When the complex formed by a substitutional fluorine impurity at the oxygen site and a substitutional silicon impurity at the hafnium site (F_O–Si_Hf) in o-hafnium dioxide [Pca2₁] (charge 0, spin 1/2, on the O site with 3 Hf at a mean 2.10 Å, about C1 symmetry, nucleus: F with 2 Hf at 2.07 to 2.17 Å, part of the defect, 2.63 Å from the atom with the most spin) is calculated with DFT-HSE06 (remark: this charge is never the stable one; the electron may be partly the host's own; in a test radical the isotropic part was over 25% off the all-electron value), the principal ¹⁹F hyperfine value (smallest in size) is 212 MHz, the principal ¹⁹F hyperfine value (middle in size) is 213 MHz, the principal ¹⁹F hyperfine value (largest in size) is 300 MHz and the core-polarization part of the isotropic ¹⁹F hyperfine coupling is -14.4 MHz.